First-principles data

At the BEEF-vdW level, Sc2GeO4 in Fd-3m (at 4 GPa) shows a calculated lowest direct band-gap energy E_dir of 2.643 eV. According to CAM-B3LYP, C4S6 in P2_1/c has a calculated VBM–CBM gap of 5.04 eV.